DFT results

- germanium: PBEsol0 calculated smallest direct gap 1.389 eV
- In2GaAlS6 (P-6m2), external pressure of 0.5 GPa: HSE06@PBE calculated smallest direct gap 1.355 eV